[r2SCAN+rVV10 on rescaled r2SCAN geometries] Ru in P63/mmc, Br trapped at a vacancy (remark: not checked against measurements; the small cell strains the interstitial, raising its energy): log₁₀ c_v for 50% Br trapping at 100 °C (c_v in vacancies per host atom) = -117.0, log₁₀ c_v for 50% Br trapping at 400 °C (c_v in vacancies per host atom) = -65.6, log₁₀ c_v for 50% Br trapping at 800 °C (c_v in vacancies per host atom) = -41.7
[RPBE on rescaled r2SCAN geometries] rhodium metal in Fm3̄m, No. 225, one bromine atom captured by a single vacancy (remark: not checked against measurements; the small cell strains the interstitial, raising its energy): log₁₀ c_v for 50% Br trapping at 100 °C (c_v in vacancies per host atom) = -75.5, log₁₀ c_v for 50% Br trapping at 400 °C (c_v in vacancies per host atom) = -42.7, log₁₀ c_v for 50% Br trapping at 800 °C (c_v in vacancies per host atom) = -27.4
[PBEsol on rescaled r2SCAN geometries] titanium disilicide in Fddd, No. 70, one Br atom captured by the Ti monovacancy (remark: not checked against measurements): log₁₀ c_v for 50% Br trapping at 100 °C (c_v in vacancies per host atom) = -40.4, log₁₀ c_v for 50% Br trapping at 400 °C (c_v in vacancies per host atom) = -22.7, log₁₀ c_v for 50% Br trapping at 800 °C (c_v in vacancies per host atom) = -14.6
[r2SCAN+rVV10 on rescaled r2SCAN geometries] NiAl in Pm-3m, Br trapped at a vacancy of Ni (remark: not checked against measurements; the small cell strains the interstitial, raising its energy): log₁₀ c_v for 50% Br trapping at 100 °C (c_v in vacancies per host atom) = -54.2, log₁₀ c_v for 50% Br trapping at 400 °C (c_v in vacancies per host atom) = -30.1, log₁₀ c_v for 50% Br trapping at 800 °C (c_v in vacancies per host atom) = -18.9